Simulation summary

When SrZrN2 (R-3m) is calculated with DFT (r2SCAN), the Frohlich coupling (hole) is 1.1 and the Frohlich coupling (electron) is 0.87.
We ran DFT (r2SCAN) on MgAgP (F-43m) and found that its vibrational free energy (50 K) is 32 meV/atom, its vibrational free energy (100 K) is 27 meV/atom, its vibrational free energy (200 K) is 7 meV/atom, its vibrational free energy (298 K) is -24 meV/atom, its vibrational free energy (600 K) is -161 meV/atom and its vibrational free energy (1000 K) is -401 meV/atom.
When negative charge carriers (e⁻) in TbCl2F (C2/c) is calculated with hybrid DFT (HSE06), the highest power factor over relaxation time (300 K) is 14 ×10¹⁰ W/(m K² s), the highest power factor over relaxation time (600 K) is 36 ×10¹⁰ W/(m K² s) and the highest power factor over relaxation time (900 K) is 51 ×10¹⁰ W/(m K² s).
We ran DFT (r2SCAN) on InIrSe3 (C2/m) and found that its rms displacement at 298 K (Se, a) is 0.084 Å, its rms displacement at 298 K (Se, b) is 0.087 Å and its rms displacement at 298 K (Se, c) is 0.091 Å.
We ran DFT (r2SCAN) on Y3C4 (P4/mnc) and found that its highest phonon frequency is 1675 cm-1, its mean phonon frequency is 386 cm-1, its Debye temperature of the mean phonon frequency is 740 K, its widest phonon gap is 472 cm-1, its zero point energy is 71.7 meV/atom and its isochoric specific heat at 298 K is 0.424 J/(g K).
When ottemannite tin sesquisulfide (at 300 kelvin) is calculated with r2SCAN+rVV10, the lattice thermal conductivity (a) is 0.99 W/(m K), the lattice thermal conductivity (b) is 4.7 W/(m K) and the lattice thermal conductivity (c) is 0.78 W/(m K).
When SrMg14FeO16 (Pmmm) is calculated with r2SCAN+U, the rms displacement along one axis at 0 K (Sr) is 0.035 Å, the rms displacement along one axis at 0 K (Mg) is 0.050 Å, the rms displacement along one axis at 0 K (Fe) is 0.039 Å and the rms displacement along one axis at 0 K (O) is 0.055 Å.
When LiFeSi2O6 pyroxene (C2/c) is calculated with hybrid DFT (HSE06), the electronic permittivity is 3.18, the refractive index is 1.78, the birefringence is 0.037, the reflectance below the gap is 0.079 and the electronic polarisability is 10.5 Å³ per formula unit.